Ti3VPd12 (space group P4/mmm) by DFT (r2SCAN) → electrons per atom (filled shells, Ti 3d) 2.6, band centre from the Fermi level (filled shells, Ti 3d) -2.78 eV, electrons per atom (filled shells, V 3d) 3.6, band centre from the Fermi level (filled shells, V 3d) -1.84 eV, electrons per atom (filled shells, Pd 4d) 9.3, band centre from the Fermi level (filled shells, Pd 4d) -3.37 eV
orthorhombic La₃Cu₄ (space group Cmcm, #63) by DFT (r2SCAN) → volume 21.9 Å³/atom
tetragonal Sr₂MnTiO₆ (space group P4/mmm, #123) by r2SCAN+U → mean Bader charge (Sr) 1.63 e, mean Bader charge (Mn) 2.02 e, mean Bader charge (Ti) 2.38 e, mean Bader charge (O) -1.27 e
cubic Mn₃ZnC (space group Pm-3m, #221) by DFT (r2SCAN) (remark: metallic, and in good metals electrons carry most of the heat) → bulk over shear modulus 1.30, longitudinal sound speed 6.15 km/s, transverse sound speed 3.79 km/s, mean sound speed 4.19 km/s, Debye temperature 537 K, minimum lattice thermal conductivity 1.4 W/(m K)
tetragonal Y₂VIr₄Si₃ (space group P-4m2, #115) by DFT (r2SCAN) → formation energy -1.08 eV/atom
rhombohedral Bi₂AsP (space group R3m, #160) by r2SCAN+rVV10 → reflectance (450 nm) 59 %, reflectance (550 nm) 54 %, reflectance (633 nm) 48 %, reflectance (650 nm) 48 %
cubic Cs₂CaCdCl₆ (space group Fm-3m, #225) by r2SCAN+rVV10 → distance to the next valence band 0.00 eV
monoclinic yttrium nickel manganite (space group C2/m, #12) by r2SCAN+U → nearest neighbours (Mn–O) 1.89 Å, nearest neighbours (Ni–O) 2.00 Å, nearest neighbours (Y–O) 2.22 Å